Computed values

Task: estimate the r2SCAN meta-GGA result for Ni2PtAl3 in P4/mmm.
Answer: ε1 at 633 nm -0.18 and imaginary dielectric function ε2(633 nm) 7.6

Task: estimate the r2SCAN+rVV10 result for KTh2Se6 in Immm.
Answer: modulus of rigidity 24.8 GPa, tensile modulus 62.6 GPa, Poisson's ratio 0.26, ρ_calc 6.34 g/cc, bulk modulus under hydrostatic loading 40.3 GPa and elastic anisotropy index Aᵁ 1.3